cubic InPd4Gd [#216] was studied in HSE06, where its density of states within about 0.4 eV of the Fermi level equals 0.371 states/eV per atom, its spin polarisation near the Fermi level equals 8.91 % and its largest spin moment on one atom equals 7.109 μB. The V_Se^× defect (next to 2 Hf and 1 Zr) in monoclinic TaZr2HfSe8 [#10] (cell size N_atoms = 24) was studied in r2SCAN+D3(BJ), where its density of states within about 0.4 eV of the Fermi level equals 0.458 states/eV per atom. Within SOGGA, Rh6SnPb [Cmmm] is found to have a density of states within about 0.4 eV of the Fermi level of 1.092 states/eV per atom. The Ni_Cu defect in tetragonal Al2Cu4Y [#139] (1 in every 16 substituted) was studied in r2SCAN, where its density of states within about 0.4 eV of the Fermi level equals 0.372 states/eV per atom. Zr3AgZn2 [P4/mmm] was studied in r2SCAN+SOC, where its density of states within about 0.4 eV of the Fermi level equals 0.695 states/eV per atom. O substituting for C (next to 4 Nb and 1 Ta) in TaNbC2 [P-3m1] (25% O) was studied in PBEsol, where its density of states within about 0.4 eV of the Fermi level equals 0.501 states/eV per atom. monoclinic Ga6N3P2As [#6] was studied in r2SCAN, where its density of states within about 0.4 eV of the Fermi level equals 0.026 states/eV per atom. Within HSE06, the Cu_Ni defect in cubic InNi4Pd [#216] (3.12% Cu doping) is found to have a density of states within about 0.4 eV of the Fermi level of 0.586 states/eV per atom. The In_Mg defect (site 2 of 3) in tetragonal Ag2Mg6Ba [#123] (4.17% In doping) was studied in r2SCAN-L, where its density of states within about 0.4 eV of the Fermi level equals 0.492 states/eV per atom. monoclinic MoTiSe2Te2 [#12] was studied in rev-vdW-DF2, where its density of states within about 0.4 eV of the Fermi level equals 0.721 states/eV per atom. The V_Ti^× defect (12-fold site) in tetragonal Ga2Ti6C [#123] (cell size N_atoms = 36) was studied in PBEsol, where its density of states within about 0.4 eV of the Fermi level equals 0.973 states/eV per atom. Within HSE06, the V_Fe^× defect in monoclinic Ni3Pt4Fe2 [#12] (cell size N_atoms = 36) is found to have a density of states within about 0.4 eV of the Fermi level of 0.328 states/eV per atom, a spin polarisation near the Fermi level of -35.89 %, a net spin moment of the cell of 41.27 μB and a largest spin moment on one atom of 3.664 μB. Within WC, orthorhombic Al6Ni3Co2Rh [#38] is found to have a density of states within about 0.4 eV of the Fermi level of 0.506 states/eV per atom. Within r2SCAN-L, the Lu_Cr defect (14-fold site) in δ-Cr (12.5% Lu doping) is found to have a density of states within about 0.4 eV of the Fermi level of 1.162 states/eV per atom. tetragonal IrLaCa2Sr [#123] was studied in BLYP, where its density of states within about 0.4 eV of the Fermi level equals 0.702 states/eV per atom. A neutral Rh-on-Si antisite in NbRh5Si [P4/mmm] (28-atom cell) was studied in r2SCAN, where its density of states within about 0.4 eV of the Fermi level equals 0.852 states/eV per atom. The Zn_Al defect in rhombohedral AlCuCaBa [#160] (1 in every 7 substituted) was studied in HSE06, where its density of states within about 0.4 eV of the Fermi level equals 0.750 states/eV per atom. The V_Ce^× defect in cubic Rh12Ce4Si [#229] (cell size N_atoms = 34) was studied in PBEsol, where its density of states within about 0.4 eV of the Fermi level equals 1.037 states/eV per atom. Within rVV10, a neutral Pt vacancy (site 3 of 3) in HfPt3Se5Te3 [P3m1] (36-atom cell) is found to have a density of states within about 0.4 eV of the Fermi level of 0.395 states/eV per atom. monoclinic Al4Pt2Rh [#12] was studied in r2SCAN, where its density of states within about 0.4 eV of the Fermi level equals 0.159 states/eV per atom. The V_Nb^× defect (site 4 of 4) in rhombohedral MoNb4S10 [#160] (cell size N_atoms = 45) was studied in HSE06+D3(BJ), where its density of states within about 0.4 eV of the Fermi level equals 0.405 states/eV per atom. A neutral Mg vacancy (site 4 of 4) in Mg7In4Sn [P-3m1] (48-atom cell) was studied in HSE06, where its density of states within about 0.4 eV of the Fermi level equals 0.321 states/eV per atom. In substituting for Zn (8-fold site) in Ca4Zn3Sn [R-3m] (1 in 12) was studied in HSE06, where its density of states within about 0.4 eV of the Fermi level equals 0.471 states/eV per atom. Within vdW-DF3-opt1, Cd substituting for Ga (9-fold site) in YPd6Ga4 [P-6m2] (1 in 12) is found to have a density of states within about 0.4 eV of the Fermi level of 0.405 states/eV per atom.